Calculations on the H_i-As_Ge complex in rutile GeO2 (charge +1, spin 1/2, about C1 symmetry) with DD-PBE0 on HSE06 geometries (remark: this charge is never the stable one) yield a total spin population on the As atoms of 0.32 electrons, a total spin population on the Ge atoms of 0.05 electrons, a total spin population on the H atoms of 0.00 electrons and a total spin population on the O atoms of 0.63 electrons. With r2SCAN on HSE06 geometries, we obtain for the Zn_Ga-Si_As complex in GaAs (charge -1, spin 1/2, about C3v symmetry) a total spin population on the As atoms of 0.40 electrons, a total spin population on the Ga atoms of 0.12 electrons, a total spin population on the Si atoms of 0.34 electrons and a total spin population on the Zn atoms of 0.13 electrons.